First-principles data

[r²SCAN+rVV10+SOC] MgLaCuZn (space group F-43m, cubic), neutral antisite copper on the magnesium sublattice, vs. pure elements, 32 atoms/cell: energy of formation = 1.12 eV
[HSE] Rb4CuSi2O7 (space group P-1, triclinic), neutral oxygen vacancy (site 3 of 4), vs. pure elements, 28 atoms/cell: energy of formation = 5.55 eV